Computed values

r2SCAN predicts that K2NaBO3 (C2, No. 5) has a mean Bader basin volume (K) of 20.1 Å³, a mean Bader basin volume (Na) of 8.8 Å³, a mean Bader basin volume (B) of 1.8 Å³ and a mean Bader basin volume (O) of 19.0 Å³. r2SCAN predicts that Ni8GaGe2 (C2/m, No. 12) has a mean Bader basin volume (Ni) of 11.0 Å³, a mean Bader basin volume (Ga) of 11.6 Å³ and a mean Bader basin volume (Ge) of 12.5 Å³. r2SCAN gives Nb5Pt (Cmmm, No. 65) a mean Bader basin volume (Nb) of 16.4 Å³ and a mean Bader basin volume (Pt) of 22.9 Å³. r2SCAN predicts that Hf4AuAl3 (Pmm2) has a mean Bader basin volume (Hf) of 17.2 Å³, a mean Bader basin volume (Au) of 27.4 Å³ and a mean Bader basin volume (Al) of 18.7 Å³. r2SCAN gives RbSc3F10 (Pmma) a mean Bader basin volume (Rb) of 26.4 Å³, a mean Bader basin volume (Sc) of 8.0 Å³ and a mean Bader basin volume (F) of 14.7 Å³. r2SCAN predicts that Y2BeAlBO7 (P2_1, No. 4) has a mean Bader basin volume (Y) of 12.3 Å³, a mean Bader basin volume (Be) of 1.3 Å³, a mean Bader basin volume (Al) of 3.4 Å³, a mean Bader basin volume (B) of 1.2 Å³ and a mean Bader basin volume (O) of 13.6 Å³. r2SCAN+rVV10 predicts that Rb3AlS3 (C2/m, No. 12) has a mean Bader basin volume (Rb) of 29.3 Å³, a mean Bader basin volume (Al) of 5.3 Å³ and a mean Bader basin volume (S) of 39.9 Å³. r2SCAN gives YPd3Ge2 (P6_3/mmc, No. 194) a mean Bader basin volume (Y) of 15.5 Å³, a mean Bader basin volume (Pd) of 18.0 Å³ and a mean Bader basin volume (Ge) of 17.6 Å³. r2SCAN predicts that Ta4CoZn (P4/mcc, No. 124) has a mean Bader basin volume (Ta) of 16.6 Å³, a mean Bader basin volume (Co) of 14.2 Å³ and a mean Bader basin volume (Zn) of 15.4 Å³. r2SCAN+rVV10 gives Ba3Sr3Sb2P4 (P-62m, No. 189) a mean Bader basin volume (Ba) of 30.8 Å³, a mean Bader basin volume (Sr) of 21.0 Å³, a mean Bader basin volume (Sb) of 49.0 Å³ and a mean Bader basin volume (P) of 37.4 Å³. r2SCAN predicts that PdPtF6 (R-3) has a mean Bader basin volume (Pd) of 14.5 Å³, a mean Bader basin volume (Pt) of 12.2 Å³ and a mean Bader basin volume (F) of 13.0 Å³. r2SCAN+U predicts that Fr2CuCr4O14·2H2O (P-1) has a mean Bader basin volume (Fr) of 39.1 Å³, a mean Bader basin volume (Cu) of 9.5 Å³, a mean Bader basin volume (Cr) of 7.3 Å³, a mean Bader basin volume (O) of 17.2 Å³ and a mean Bader basin volume (H) of 1.7 Å³. r2SCAN gives Hf6WBi2 (P-62m) a mean Bader basin volume (Hf) of 18.3 Å³, a mean Bader basin volume (W) of 27.9 Å³ and a mean Bader basin volume (Bi) of 31.9 Å³. r2SCAN gives Rh2AuGe4 (R-3m, No. 166) a mean Bader basin volume (Rh) of 17.6 Å³, a mean Bader basin volume (Au) of 21.9 Å³ and a mean Bader basin volume (Ge) of 15.9 Å³. r2SCAN predicts that MoNiIr (P2_1/m, No. 11) has a mean Bader basin volume (Mo) of 12.7 Å³, a mean Bader basin volume (Ni) of 10.8 Å³ and a mean Bader basin volume (Ir) of 16.6 Å³. r2SCAN predicts that BaNdZn3GaO7 (P6_3mc, No. 186) has a mean Bader basin volume (Ba) of 26.1 Å³, a mean Bader basin volume (Nd) of 16.5 Å³, a mean Bader basin volume (Zn) of 10.9 Å³, a mean Bader basin volume (Ga) of 8.8 Å³ and a mean Bader basin volume (O) of 14.8 Å³.